Simulation summary

1. a-SiO₀.₄₄N₁.₀₄ gate dielectric on Si₃Ge: r²SCAN (remark: a learned potential made the glass; this method failed its lab check) insulator density 2.609 g/cm3, optical dielectric constant of the insulator 3.225
2. a-Mg₀.₆Zr₀.₄O₁.₄ gate dielectric on gallium nitride: r²SCAN (remark: a learned potential made the glass) insulator density 4.091 g/cm3, optical dielectric constant of the insulator 3.584
3. a-Al₂Mg₂O₅ gate dielectric on germanium: r²SCAN (remark: a learned potential made the glass; this method failed its lab check) insulator density 2.834 g/cm3, optical dielectric constant of the insulator 2.681
4. a-Sc₀.₆Y₀.₄O₁.₅ gate dielectric on 4H-SiC: r²SCAN (remark: a learned potential made the glass) insulator density 4.289 g/cm3, optical dielectric constant of the insulator 4.027
5. a-Tm₀.₈Al₀.₂O₁.₀₉N₀.₂₇ gate dielectric on gallium nitride: r²SCAN (remark: a learned potential made the glass) insulator density 8.066 g/cm3, optical dielectric constant of the insulator 4.035
6. a-Al₀.₆Zr₀.₄O₁.₇ gate dielectric on silicon: r²SCAN (remark: a learned potential made the glass; this method failed its lab check) insulator density 4.009 g/cm3, optical dielectric constant of the insulator 3.429
7. a-Ta₀.₈Sn₀.₂O₂.₄ gate dielectric on tungsten diselenide monolayer: r²SCAN (remark: a learned potential made the glass; this method failed its lab check) insulator density 6.670 g/cm3, optical dielectric constant of the insulator 3.860
8. a-Hf₀.₆Si₀.₄O₁.₄₅N₀.₃₆ gate dielectric on gallium nitride: r²SCAN (remark: a learned potential made the glass) insulator density 6.475 g/cm3, optical dielectric constant of the insulator 3.710
9. a-La₀.₉Sr₀.₁O₁.₄₅ gate dielectric on gallium nitride: r²SCAN (remark: a learned potential made the glass) insulator density 5.622 g/cm3, optical dielectric constant of the insulator 3.920
10. amorphous Si0.9La0.1O1.42N0.35 on 4H-SiC: r²SCAN (remark: a learned potential made the glass) insulator density 2.779 g/cm3, optical dielectric constant of the insulator 2.592
11. a-In₀.₆Sc₀.₄O₁.₅ gate dielectric on gallium nitride: r²SCAN (remark: a learned potential made the glass) insulator density 5.444 g/cm3, optical dielectric constant of the insulator 4.160
12. a-Ga₂Hf₂O₇ gate dielectric on gallium arsenide: r²SCAN (remark: a learned potential made the glass; this method failed its lab check) insulator density 7.171 g/cm3, optical dielectric constant of the insulator 3.766
13. a-La₀.₈Zr₀.₂O₁.₆ gate dielectric on molybdenum ditelluride monolayer: r²SCAN (remark: a learned potential made the glass; this method failed its lab check) insulator density 6.028 g/cm3, optical dielectric constant of the insulator 4.279
14. a-Si₀.₈Be₀.₂O₁.₈ gate dielectric on gallium nitride: r²SCAN (remark: a learned potential made the glass) insulator density 2.295 g/cm3, optical dielectric constant of the insulator 2.217
15. amorphous Ca0.7Zr0.3O1.3 on 4H-SiC: r²SCAN (remark: a learned potential made the glass) insulator density 3.499 g/cm3, optical dielectric constant of the insulator 3.397
16. a-Si₀.₇In₀.₃O₁.₈₅ gate dielectric on molybdenum disulfide monolayer: r²SCAN (remark: a learned potential made the glass; this method failed its lab check) insulator density 3.319 g/cm3, optical dielectric constant of the insulator 2.547
17. amorphous Si0.6Sc0.4O1.8 on Si3Ge: r²SCAN (remark: a learned potential made the glass; this method failed its lab check) insulator density 2.682 g/cm3, optical dielectric constant of the insulator 2.716
18. a-Mg₀.₇Si₀.₃O₁.₃ gate dielectric on 4H-SiC: r²SCAN (remark: a learned potential made the glass) insulator density 2.801 g/cm3, optical dielectric constant of the insulator 2.596
19. a-CaSnO₃ gate dielectric on 4H-SiC: r²SCAN (remark: a learned potential made the glass) insulator density 4.657 g/cm3, optical dielectric constant of the insulator 3.509
20. a-LaO₀.₉₁N₀.₃₉ gate dielectric on gallium antimonide: r²SCAN (remark: a learned potential made the glass; this method failed its lab check) insulator density 5.761 g/cm3, optical dielectric constant of the insulator 4.998
21. a-La₀.₉Hf₀.₁O₀.₉₄N₀.₄ gate dielectric on germanium: r²SCAN (remark: a learned potential made the glass; this method failed its lab check) insulator density 6.049 g/cm3, optical dielectric constant of the insulator 4.835
22. amorphous Si1O1.45N0.36 on Si3Ge: r²SCAN (remark: a learned potential made the glass; this method failed its lab check) insulator density 2.407 g/cm3, optical dielectric constant of the insulator 2.474
23. a-Si₀.₉Al₀.₁O₁.₉₅ gate dielectric on InGaAs₂: r²SCAN (remark: a learned potential made the glass; this method failed its lab check) insulator density 2.259 g/cm3, optical dielectric constant of the insulator 2.162
24. amorphous Si0.9Y0.1O1.95 on 4H-SiC: r²SCAN (remark: a learned potential made the glass) insulator density 2.461 g/cm3, optical dielectric constant of the insulator 2.251
25. amorphous Hf0.8Sr0.2O1.54N0.17 on GaN: r²SCAN (remark: a learned potential made the glass) insulator density 7.893 g/cm3, optical dielectric constant of the insulator 4.000
26. amorphous Ta2O5 on GaP: r²SCAN (remark: a learned potential made the glass; this method failed its lab check) insulator density 6.855 g/cm3, optical dielectric constant of the insulator 3.909
27. a-Si₀.₉Ge₀.₁O₂ gate dielectric on InGaAs₂: r²SCAN (remark: a learned potential made the glass; this method failed its lab check) insulator density 2.433 g/cm3, optical dielectric constant of the insulator 2.197
28. a-TaO₂.₁₄N₀.₂₄ gate dielectric on SiGe₃: r²SCAN (remark: a learned potential made the glass; this method failed its lab check) insulator density 7.272 g/cm3, optical dielectric constant of the insulator 4.329
29. a-Ti₀.₆Si₀.₄O₁.₄₅N₀.₃₆ gate dielectric on indium phosphide: r²SCAN (remark: a learned potential made the glass; this method failed its lab check) insulator density 2.805 g/cm3, optical dielectric constant of the insulator 3.745
30. a-Ga₀.₈Al₀.₂O₁.₅ gate dielectric on molybdenum ditelluride monolayer: r²SCAN (remark: a learned potential made the glass; this method failed its lab check) insulator density 4.537 g/cm3, optical dielectric constant of the insulator 3.220
31. amorphous Si3N4 on 4H-SiC: r²SCAN (remark: a learned potential made the glass) insulator density 2.773 g/cm3, optical dielectric constant of the insulator 3.871
32. a-Ti₀.₆P₀.₄O₂.₂ gate dielectric on 4H-SiC: r²SCAN (remark: a learned potential made the glass) insulator density 2.464 g/cm3, optical dielectric constant of the insulator 3.133